Simulation summary

| Crystal | Space group | Theory | Result |
|---|---|---|---|
| NiK3O2 | P41212, no. 92 | DFT-r2SCAN | nearest-neighbour bond length d(Ni–O) 1.75 Å; nearest-neighbour bond length d(K–O) 2.55 Å |
| AlMg2 | P-62m, no. 189 | DFT-r2SCAN | nearest-neighbour bond length d(Mg–Al) 2.87 Å |
| RhGe2Te2Se2 | C2/m | r2SCAN+rVV10 | nearest-neighbour bond length d(Rh–Ge) 2.45 Å; nearest-neighbour bond length d(Ge–Se) 2.47 Å; nearest-neighbour bond length d(Rh–Te) 2.63 Å |
| La2Mg15Al2 | R-3m | DFT-r2SCAN | closest Al–Al contact distance 2.78 Å; closest Mg–Mg contact distance 2.93 Å; nearest-neighbour bond length d(La–Al) 3.48 Å |